Calculated properties

| crystal | case | theory | remark | transition level above valence band of amorphous HfO2 (+5/+4) [eV] |
|---|---|---|---|---|
| oxygen vacancy with incorporated nitrogen near the interface of amorphous HfO2 on amorphous SiO2, model 2 | 0.3 Å into the amorphous HfO2 from interface 1 | HSE06 hybrid DFT | one site in one model; the glass itself may hold the carrier; the passivant doesn't stay bonded at the defect; includes a wider rearrangement of the stack; its depth differs with its charge; this method missed its lab check | 0.77 |